Calculated properties

the gas-phase reaction NiI2 + SiH4 → NiHI + SiH3I
functional: ωB97M(2)//PBE0-D3(BJ)
remark: not checked against measurements; the saddle lies below the separated products; oxidative addition wasn't searched
one-step barrier height in enthalpy at 298 K with respect to the free reactants: 70.0 kJ mol⁻¹

TiN(001)–amorphous HfO2–TiN(001) junction, Ti atom (bonded to 4 N at 1.98 to 2.13 Å; 3.5 Å from the defect's centre; in the electrode's outer plane) at Al on N's site (2.6 Å into the amorphous HfO2 from the electrode's outer plane) in a stack
functional: PBEsol ΔSCF on r²SCAN geometries
remark: atoms' shifts narrowly missed their lab check; one small model of the interface; the stack has a lower, rebuilt form; includes a wider rearrangement of the stack; atoms move off their sites
Ti 2p3/2 core-level binding energy referenced to E_F and calibrated against one experimental peak: 454.88 eV
Ti 2p XPS chemical shift from the mean line of the electrode interior in the defect-free stack: -0.73 eV
Ti 2p initial-state shift with respect to the average binding energy in the electrode interior of the defect-free stack: -0.83 eV
Ti 2p BE shift due to core-hole screening, relative to the mean line inside the electrode with the defect absent: 0.10 eV

fragmentation of adsorbed SiH3N(CH3)2 into N(CH3)2 and SiH3 adspecies on Si-terminated TaSi2(10-12)
functional: RPBE//rev-vdW-DF2
remark: the saddle has no imaginary mode on a rigid slab
reaction barrier measured from the adsorbed reactant: 0.34 eV
apparent activation barrier, referenced to the gas-phase reactant: -0.17 eV

amorphous In-Ga oxide (In:Ga = 1:2), O atom (bonded to 3 Ga; 3.00 Å from the defect) at an O vacancy holding two H (charge +2; as one H on metal and a hydroxyl; the missing O was bonded to 1 In and 2 Ga; nearest metals Ga at 1.8 Å, In at 2.1 Å, Ga at 2.2 Å, In at 3.3 Å and Ga at 3.6 Å)
functional: DFT (r2SCAN)
remark: not checked against measurements; a learned potential made the glass; the structure isn't a minimum in HSE06; without the cell's charged background, about 0.2 eV higher per unit of positive charge; with the core hole its sign may differ
initial-state O 1s core-level binding energy shift relative to the O average in the defect-free film: 0.98 eV
defect-induced initial-state shift in the O 1s binding energy of the same atom: 0.35 eV